Computed values

NbCo2Ag (Fm-3m) by PET-OMat-S (machine-learned potential) => incompressibility 184 GPa